Simulation summary

Formula; Case; Functional; Remark; Result
dysprosium-doped ZrO2 in the polar Pca2_1 phase, Dy on 6.25% of cation sites with compensating V_O on 1.56% of O sites; cell and ions relaxed to zero stress, single Zr30Dy2O63 SQS cell, single-domain state, 1 along the long axis, 3 along P measured from the fluorite phase; r²SCAN; not checked against measurements; "piezoelectric modulus e33 -1.34 C/m²; piezoelectric modulus e31 -1.54 C/m²; piezoelectric modulus e32 -1.77 C/m²; piezoelectric modulus e15 -0.23 C/m²; piezoelectric modulus e24 0.71 C/m²"
bare (110) face of tungsten; "(cyclopentadienyl)trimethoxohafnium adsorbed on a full inhibitor layer of aniline (bound by aniline → C6H6N* + ½ H2; 2.0 per nm²), less one molecule per cell,, lateral cell area 1.48 nm², under 10 Pa of gas"; transition-state theory on r2SCAN+rVV10; "not checked against measurements; with estimated vibrations"; base-10 logarithm of the equilibrium fractional coverage of the intact adsorbate at 250 °C, without reactions 0.0
a-SiO2 with an OH site density of 4.1 sites/nm²; "reaction O-H* + MoOCl4 → O-MoOCl3* + HCl at a full inhibitor layer of butylphosphonic acid (bound by BuPO3H2 + OH* → PC4H10O3* + H2O; 3.4 per nm²), lateral cell area 1.45 nm², under 10 Pa of gas"; transition-state theory on rev-vdW-DF2//r2SCAN+rVV10; "not checked against measurements; from a constrained structure, not a true saddle; one patch of a glass that a learned potential made; the slab has a lower form; the true top may be higher; with estimated vibrations"; lg(k/s⁻¹) for the reaction starting from the adsorbed state, 400 °C -9.3
the reaction SiH2OC(CH3)(CHC(CH3)(O))* → acac* + SiH2* on Ru(10-15); acac: acetylacetonate; rev-vdW-DF2; "this method missed its lab check; only an estimate, as no saddle converged"; reaction barrier measured from the adsorbed reactant 0.35 eV
RhHCl2* + H* → RhCl2* + H2* on RhAl(110) (Al/Rh termination); -; harmonic transition-state theory on RPBE//rev-vdW-DF2; -; "log10 of the forward rate constant in site⁻¹ s⁻¹ at 200 °C and unit coverages 6.3; log10 of the forward rate constant in site⁻¹ s⁻¹ at 300 °C and unit coverages 7.5; log10 of the forward rate constant in site⁻¹ s⁻¹ at 400 °C and unit coverages 8.4; log10 of the backward rate constant in site⁻¹ s⁻¹ at 300 °C and unit coverages 8.1"
gas-phase reaction W(NtBu)2H2 → W(NtBu)2H + H; -; a collision-limit estimate on CCSD(T)//PBE0-D3(BJ); not checked against measurements; "log10 of the upper limit to the high-pressure-limit rate constant (s⁻¹) at 200 °C -20.4; log10 of the upper limit to the high-pressure-limit rate constant (s⁻¹) at 300 °C -13.9; log10 of the upper limit to the high-pressure-limit rate constant (s⁻¹) at 400 °C -9.3"
SiHMe3 adsorbed on bare Si(100), with buckled dimers (p(2×2)); coverage 0.85 per nm², intact; ωB97M-V//r2SCAN+rVV10; the same calculation in r2SCAN+rVV10 missed its lab check; binding energy to the surface (negative if bound) -0.95 eV
bare RuAl(110) surface; Ru atom (bonded to 7 C, and to 2 Al of the surface) of intact adsorbed tricarbonyl(1,3-cyclohexadiene)ruthenium, surface coverage 1.00 nm⁻²; RPBE ΔSCF on r2SCAN+rVV10 geometries; "not checked against measurements; less sure for a transition metal in a compound"; core-level Ru 3d5/2 binding-energy shift (relative to Ru bonded to 7 C in gaseous Ru(chd)(CO)3, after adding the adsorbate-free surface's work function) -2.36 eV
HBr on hydroxyl-covered monoclinic HfO2 (-111) with μ1-OH, bridging OH and H2O densities of 2.3, 2.3 and 2.3 nm⁻², respectively; coverage 0.76 per nm², reacted: split into Br (on Hf) and H (on O), 1 Br-H bond opened; HSE06-D3//r2SCAN+rVV10; "not checked against measurements; other products may be lower"; E_ads for reactive adsorption from the gas phase (negative if exothermic) -1.78 eV
glassy Ga2O3; O atom (bonded to 3 Ga at 1.85 to 1.93 Å) (the lower in coupling of 2 such), quenched structure 3, no defects; LAK on r2SCAN geometries; "such values missed their lab check; a learned potential made the glass"; oxygen-17 quadrupolar coupling C_Q 5.19 MHz
H_i defect in amorphous In-Ga oxide, cation ratio In:Ga = 1:2; simulation cell of 180 atoms, sample ID 8; HISS + transition-state theory with r2SCAN prefactors; "a learned potential made the glass; the activation energy is too high, to judge by measurements; the highest saddle's energy is only estimated"; "log10 of the defect diffusion coefficient in cm²/s for charge state +1 at 100 °C -27.0; log10 of the defect diffusion coefficient in cm²/s for charge state +1 at 200 °C -21.3; log10 of the defect diffusion coefficient in cm²/s for charge state +1 at 300 °C -17.6; log10 of the defect diffusion coefficient in cm²/s for charge state +1 at 400 °C -14.9"
glassy InGaZnO4; "O atom (bonded to 2 In and 1 Ga; to 2 In, 1 Ga and 1 Zn without the defect; 3.88 Å from the defect) at interstitial H (charge -1; as a hydroxyl; nearest metals Zn at 2.4 Å, In at 2.6 Å, In at 2.6 Å, Zn at 2.8 Å and In at 3.2 Å)"; r²SCAN; "not checked against measurements; a learned potential made the glass; it may ionize in a larger cell; metals trap two of the electrons, and in HSE06 such forms are almost never as stable as charge +1; includes a lasting rearrangement of the glass; without the cell's charged background, about 0.2 eV higher per unit of positive charge; with the core hole its sign may differ"; "initial-state ΔBE(O 1s) vs. the O mean in the defect-free film -0.40 eV; initial-state oxygen 1s core-electron binding energy minus that of the same atom without the defect -0.11 eV"